DFT results

crystal, space group, system, method, remark, ε_⊥ (normal to the (001) plane) [%]
tetragonal LiAg3, I4/mmm, +1% biaxial strain in the (001) plane, PBEsol, -, -1.350
rutile (titanium dioxide), -, -2% biaxial strain in the (001) plane, PBEsol, -, 1.447
tetragonal FeNi2Ge, P4/mmm, -2% biaxial strain in the (001) plane, PBEsol, not the ground state, 1.917
umangite (Cu3Se2), -, +1% biaxial strain in the (001) plane, r²SCAN, -, -1.209
tetragonal Cs3BrI2, P4/mmm, +1% biaxial strain in the (001) plane, PBEsol, -, -0.501
tetragonal In2GaP3, I-4m2, -2% biaxial strain in the (001) plane, PBEsol, -, 2.040
tetragonal LaYAl2O6, P4/mmm, +1.5% biaxial strain in the (001) plane, PBE, -, -0.990
tetragonal Fe2Pt3Pd3, P4mm, -2.25% biaxial strain in the (001) plane, PBE, -, 2.814
tetragonal ordered Hf0.5Zr0.5Se2, I-4m2, +0.75% biaxial strain in the (001) plane, PBEsol, -, -0.414
tetragonal SrCaRu2O6, I-42m, +1% biaxial strain in the (001) plane, PBE, -, -0.723
tetragonal CaCu2O4, I41/a, -3% biaxial strain in the (001) plane, r²SCAN, -, 1.563
zircon-type scandium phosphate, -, +0.5% biaxial strain in the (001) plane, PBEsol, -, -0.290
tetragonal Zr4CAs4, I4/mmm, -3.6% biaxial strain in the (001) plane, PBEsol, -, 4.726
HfZrO4, P-4m2, +2% biaxial strain in the (001) plane, PBE, -, -0.725
chromatite (calcium chromate), -, -0.75% biaxial strain in the (001) plane, PBE, -, 0.410
rutile ruthenium dioxide, -, -2.4% biaxial strain in the (001) plane, r²SCAN, -, 1.716
tetragonal Na2La2Si3O10, I4/mmm, -1.6% biaxial strain in the (001) plane, r²SCAN, -, 1.401
Cu2ZnSnS4, I-4, +2% biaxial strain in the (001) plane, r²SCAN, -, -2.486
perovskite SrTaNO2, I4/mcm, -1.2% biaxial strain in the (001) plane, PBEsol, -, 0.582
Re2WMoO12, P4mm, +0.8% biaxial strain in the (001) plane, PBEsol, -, -0.491
monoclinic ordered TiSi0.625Ge0.375, P2/m, +4.5% biaxial strain in the (001) plane, PBEsol, -, -4.798
defect chalcopyrite zinc gallium selenide, -, -2% biaxial strain in the (001) plane, PBEsol, -, 1.924
tetragonal RuFe2Pt, P4/mmm, +1% biaxial strain in the (001) plane, PBEsol, -, -1.202
tetragonal MnCoNi6, P4/mmm, -1.6% biaxial strain in the (001) plane, PBEsol, -, 1.732
tetragonal Pb2HfTiO6, I4/m, -1.5% biaxial strain in the (001) plane, PBE, -, 1.256
tetragonal HfTiVN3, I4mm, -1% biaxial strain in the (001) plane, PBEsol, -, 0.490
SnGeO4, I41md, +1.5% biaxial strain in the (001) plane, PBEsol, -, -0.892
tetragonal BaSrTi2O6 (BST50), P4mm, -0.8% biaxial strain in the (001) plane, PBE, -, 1.365
tetragonal PbZrO3 (lead zirconate), P4mm, -0.75% biaxial strain in the (001) plane, PBE, -, 1.048
ThCr2Si2-type SrPd2Sb2, -, +0.75% biaxial strain in the (001) plane, PBEsol, -, -0.795
tetragonal Pb4SnS3Te2, I4mm, -1.5% biaxial strain in the (001) plane, LDA, -, 0.713
tetragonal HfV2H4, I41/a, -1.5% biaxial strain in the (001) plane, r²SCAN, -, 1.788